Computed values

transition-state theory on optB88-vdW//r2SCAN+rVV10 gives the reaction O-H* + TaCl5 → O-TaCl4* + HCl at a full inhibitor layer of (dimethylamino)trimethylsilane (bound by SiMe3(NMe2) + H* → SiC3H9* + C2H7N; 2.8 per nm²) on amorphous SiO2 with 4.1 OH per 100 Å² of surface (A = 1.45 nm², P = 10 Pa) (remark: not checked against measurements; one patch of a glass that a learned potential made; the slab has a lower form; with estimated vibrations) a common logarithm of the net per-site reaction rate in s⁻¹ at 250 °C, competition from other reactions ignored of -13.0, a common logarithm of the net per-site reaction rate in s⁻¹ at 400 °C, competition from other reactions ignored of -9.8 and a common logarithm of the net per-site reaction rate in s⁻¹ at 550 °C, competition from other reactions ignored of -7.7.
transition-state theory on r2SCAN+rVV10 predicts that the reaction [C6H17N2Si]* + Ru(PhEt)(Et-chd) → [C6H17N2Si]Ru(PhEt)* + Et-chd (Ru(PhEt)(Et-chd) = (1-ethyl-1,4-cyclohexadiene)(ethylbenzene)ruthenium) at a full inhibitor layer of bis(dimethylamino)dimethylsilane (bound by SiMe2(NMe2)2 → SiC6H17N2* + ½ H2; 1.9 per nm²) on bare Ru(0001) (1.57 nm² cell, gas at 10 Pa) (remark: not checked against measurements; from a constrained structure, not a true saddle; the separated products may be too high; with estimated vibrations) has a common logarithm of the net per-site reaction rate in s⁻¹ at 150 °C, competition from other reactions ignored of -25.4, a common logarithm of the net per-site reaction rate in s⁻¹ at 250 °C, competition from other reactions ignored of -20.6 and a common logarithm of the net per-site reaction rate in s⁻¹ at 350 °C, competition from other reactions ignored of -17.3.
transition-state theory on ωB97M-V//r2SCAN+rVV10 predicts that the reaction MoCl4* + H2 → MoHCl3* + HCl on amorphous HfO2 with 6.7 OH per nm², carrying the product of MoCl5 → MoCl4* + Cl* (1.19 nm² cell, gas at 10 Pa) (remark: not checked against measurements; one patch of a glass that a learned potential made) has a common logarithm of the net per-site reaction rate in s⁻¹ at 150 °C, competition from other reactions ignored of -12.8, a common logarithm of the net per-site reaction rate in s⁻¹ at 250 °C, competition from other reactions ignored of -9.9, a common logarithm of the net per-site reaction rate in s⁻¹ at 350 °C, competition from other reactions ignored of -7.9 and a common logarithm of the net per-site reaction rate in s⁻¹ at 450 °C, competition from other reactions ignored of -6.4.
transition-state theory on rev-vdW-DF2//r2SCAN+rVV10 predicts that the reaction Mo(cht)(CO)3 → C10H7MoO3* + H* (by C-H scission; Mo(cht)(CO)3 = tricarbonyl(cycloheptatriene)molybdenum) at a full inhibitor layer of trimethoxy(propyl)silane (bound by Si(nPr)(OMe)3 → SiC5H13O2* + CH2O* + ½ H2; 2.0 per nm²), less one molecule per cell, on bare (110) face of tungsten (A = 1.48 nm², P = 10 Pa) (remark: not checked against measurements; assumes that the H is carried off; the reference layer relaxed to a lower form; with estimated vibrations) has a common logarithm of the net per-site reaction rate in s⁻¹ at 150 °C, competition from other reactions ignored of -2.1, a common logarithm of the net per-site reaction rate in s⁻¹ at 250 °C, competition from other reactions ignored of 0.8 and a common logarithm of the net per-site reaction rate in s⁻¹ at 350 °C, competition from other reactions ignored of 2.7.
transition-state theory on ωB97M-V//r2SCAN+rVV10 predicts that the reaction O-[C4H12NSi]* + AlMe2(OiPr) → O-AlMe(OiPr)* + [C4H12NSi]Me (AlMe2(OiPr) = isopropoxodimethylaluminium) at a full inhibitor layer of bis(dimethylamino)dimethylsilane (bound by SiMe2(NMe2)2 + H* → SiC4H12N* + C2H7N; 1.8 per nm²), less one molecule per cell, on amorphous Al2O3 with 7.2 OH per 100 Å² of surface (A = 1.11 nm², P = 10 Pa) (remark: not checked against measurements; from a constrained structure, not a true saddle; one patch of a glass that a learned potential made; other bonds change too; the slab has a lower form; with estimated vibrations) has a common logarithm of the net per-site reaction rate in s⁻¹ at 150 °C, competition from other reactions ignored of -7.3, a common logarithm of the net per-site reaction rate in s⁻¹ at 250 °C, competition from other reactions ignored of -3.4 and a common logarithm of the net per-site reaction rate in s⁻¹ at 350 °C, competition from other reactions ignored of -0.8.
transition-state theory on rev-vdW-DF2//r2SCAN+rVV10 predicts that the reaction [C6H6N]* + Hf(MeCp)2Me(OMe) → Me* + [C6H6N]Hf(MeCp)2(OMe) (Hf(MeCp)2Me(OMe) = methoxo(methyl)bis(methylcyclopentadienyl)hafnium) at a full inhibitor layer of aniline (bound by aniline → C6H6N* + ½ H2; 5.4 per nm²), less one molecule per cell, on bare (111) face of copper (A = 1.48 nm², P = 10 Pa) (remark: not checked against measurements; a higher saddle may lie on the way; a surface atom is drawn up, over an unknown barrier; an inhibitor lifts off the surface, over an unknown barrier; from a constrained structure, not a true saddle; the separated products may be too high; with estimated vibrations) has a common logarithm of the net per-site reaction rate in s⁻¹ at 150 °C, competition from other reactions ignored of -15.6, a common logarithm of the net per-site reaction rate in s⁻¹ at 250 °C, competition from other reactions ignored of -13.2 and a common logarithm of the net per-site reaction rate in s⁻¹ at 350 °C, competition from other reactions ignored of -11.6.
transition-state theory on rev-vdW-DF2//r2SCAN+rVV10 predicts that the reaction Ru(tmm)(CO)3 → RuC7H6O3(NH2)* (in which the surface's Si-N bond parts, with what it took from the surface in brackets; Ru(tmm)(CO)3 = tricarbonyl(trimethylenemethane)ruthenium) on amorphous Si3N4 with 4.3 NH2 and 4.3 NH per nm² (1.16 nm² cell, gas at 10 Pa) (remark: this method missed its lab check on sticking probabilities; its edge-sharing tetrahedra may be unusually reactive; one patch of a glass that a learned potential made; the product can fall back, so it assumes a further step that takes 1 s; the slab has a lower form; with estimated vibrations) has a common logarithm of the net per-site reaction rate in s⁻¹ at 150 °C, competition from other reactions ignored of -14.8, a common logarithm of the net per-site reaction rate in s⁻¹ at 250 °C, competition from other reactions ignored of -12.5, a common logarithm of the net per-site reaction rate in s⁻¹ at 350 °C, competition from other reactions ignored of -12.2 and a common logarithm of the net per-site reaction rate in s⁻¹ at 450 °C, competition from other reactions ignored of -12.6.
transition-state theory on optB88-vdW//r2SCAN+rVV10 predicts that the reaction MoOCl4 → MoOCl3* + Cl* at a full inhibitor layer of aniline (bound by aniline → C6H6N* + ½ H2; 2.6 per nm²), less one molecule per cell, on bare (110) face of molybdenum (A = 1.54 nm², P = 10 Pa) (remark: not checked against measurements; its electronic state is in doubt; the product can fall back, so it assumes a further step that takes 1 s; with estimated vibrations) has a common logarithm of the net per-site reaction rate in s⁻¹ at 250 °C, competition from other reactions ignored of 2.6, a common logarithm of the net per-site reaction rate in s⁻¹ at 400 °C, competition from other reactions ignored of 2.1 and a common logarithm of the net per-site reaction rate in s⁻¹ at 550 °C, competition from other reactions ignored of 1.7.
transition-state theory on optB88-vdW//r2SCAN+rVV10 predicts that the reaction HfCl4 → HfCl3* + Cl* at a full inhibitor layer of acetylacetone (enol) (bound by Hacac → C5H7O2* + ½ H2; 3.4 per nm²) on bare TiN(100) (1.78 nm² cell, gas at 10 Pa) (remark: not checked against measurements; from a constrained structure, not a true saddle; the product can fall back, so it assumes a further step that takes 1 s; with estimated vibrations) has a common logarithm of the net per-site reaction rate in s⁻¹ at 150 °C, competition from other reactions ignored of -15.5, a common logarithm of the net per-site reaction rate in s⁻¹ at 250 °C, competition from other reactions ignored of -15.1 and a common logarithm of the net per-site reaction rate in s⁻¹ at 350 °C, competition from other reactions ignored of -14.7.